Lu on Hf's site next to S on O's site in monoclinic HfO2 in P21/c (charge +3, on the O site with 3 Hf at 2.04 to 2.14 Å) was studied in DFT (r2SCAN), where its atoms-in-molecules (AIM) charge of one oxygen atom 1.4 Å from the defect's center equals -1.30 e, its atoms-in-molecules (AIM) charge of one oxygen atom 2.1 Å from the defect's center equals -1.32 e, its atoms-in-molecules (AIM) charge of one oxygen atom 2.2 Å from the defect's center equals -1.36 e, its q_Bader(Hf) averaged over 2 atoms 2.8 Å from the defect center equals 2.54 e, its atoms-in-molecules (AIM) charge of one oxygen atom 2.8 Å from the defect's center equals -1.36 e and its atoms-in-molecules (AIM) charge of one oxygen atom 2.9 Å from the defect's center equals -1.28 e. the reaction Rh(EtCp)(chd)* → Rh(chd)* + (EtCp)* on Rh(111) precovered with 10.2 H per nm² (1.57 nm² cell, chd: 1,3-cyclohexadiene) was studied in RPBE//rev-vdW-DF2 (remark: DFT didn't follow the whole path; the saddle is mainly another motion than the bond's breaking; the reactant is unbound in this method, so this means little), where its forward activation barrier from the adsorbed reactant equals 1.19 eV. N_O near the a-Al2O3/a-InGaZn4O7 interface (4-coordinated site (all Zn) in amorphous InGaZn4O7, 2.2 Å away from interface 1) was studied in HISS (remark: one site in one model; a metastable level in HSE06; the glass itself may hold the carrier; includes a wider rearrangement of the stack; not converged with the cell's size; the same calculation in HSE06 missed its lab check), where its +2/+1 trap level above the valence band edge of amorphous InGaZn4O7 equals 2.55 eV. Within HSE06//r2SCAN+rVV10, the removal of one surface atom as Si(g) on 4H-SiC(000-1), with one H on each top C atom (0.98 nm² cell) (remark: not checked against measurements; an upper bound; on the hexagonally stacked one of this polytype's two terraces) is found to have an energy required for removal at the least strongly held site found, any ligands being taken from the surface of 12.65 eV.